Computed values

| compound | symmetry | system | theory | remark | result |
|---|---|---|---|---|---|
| rock-salt titanium nitride | - | -3% uniaxial strain along [001] | r²SCAN | - | DOS within ~0.2 eV of E_F 0.377 states/eV per atom; avg. Fermi velocity v_F 7.799 10⁵ m/s |
| AsCd3P | #67 | - | GGA-PBEsol | - | DOS within ~0.2 eV of E_F 0.214 states/eV per atom |
| Al2NP | #115 | +1.6% biaxial strain in the (110) plane | GGA-PBE | doubtful | DOS within ~0.2 eV of E_F 0.087 states/eV per atom |
| AsClFe2 | - | atomically thin sheet, -0.8% uniaxial strain along a shortest lattice vector | GGA-PBE | - | DOS within ~0.2 eV of E_F 0.459 states/eV per atom; spin polarization near the Fermi level 34.51 %; maximum local spin moment 2.316 Bohr magnetons |
| AgLi2Pd | #225 | - | GGA-PBE | - | DOS within ~0.2 eV of E_F 0.276 states/eV per atom; avg. Fermi velocity v_F 8.882 10⁵ m/s |
| BSi2Ti6 | #189 | +1.6% biaxial strain in the (0001) plane, other dimensions held | GGA-PBEsol | - | DOS within ~0.2 eV of E_F 0.644 states/eV per atom; strain energy per atom 8.592 meV/atom; average in-plane normal stress (+ tensile, − compressive) 5.853 GPa |
| CoMn | R-3m | +3.6% shear strain between [11-20] and [0001] | GGA-PBEsol | - | DOS within ~0.2 eV of E_F 1.680 states/eV per atom; avg. Fermi velocity v_F 3.181 10⁵ m/s |
| ZrSnP2I2 | Pm | - | LDA (VWN) | doubtful | DOS within ~0.2 eV of E_F 0.358 states/eV per atom |